Computed values

* HP-clinoenstatite magnesium metasilicate, Cr_Si, 1 in 8: HSE a 9.434 Å, b-axis length 8.868 Å, c lattice constant 5.036 Å, average of the 4 shortest interatomic distances from the doping site 1.764 Å, atomic volume change ΔΩ/Ω0 0.877 %